With DFT (r2SCAN), we obtain for BaGeO₃ (barium metagermanate) (space group P2₁/c, monoclinic) a magnetic moment of 0.00 μ_B/atom.